Computed values

| formula | case | method | remark | result |
|---|---|---|---|---|
| amorphous In-Zn-O with In:Zn = 5:1 | O atom (bonded to 3 In and 1 Zn; 3.30 Å from the defect) at an O vacancy (charge 0; the missing O was bonded to 3 In; nearest metals In at 2.3 Å, In at 2.3 Å, In at 2.4 Å, In at 2.8 Å and In at 3.2 Å) | LAK on r2SCAN geometries | such values missed their lab check; a learned potential made the glass | ¹⁷O QCC (C_Q) -2.64 MHz |
| clean (10-10) surface of AlN | O atom (bonded to 3 Al of the surface) of reacted W(CO)6 (split into C6O5W (on Al and N) and O (on Al)), adsorbate coverage of 1.08 per nm² | r2SCAN ΔSCF on r2SCAN+rVV10 geometries | its lab check passed, but had no case like this; other products may be lower | O 1s binding energy (referenced to the vacuum level of the adsorbate-free surface, calibrated to one measured line) 536.29 eV |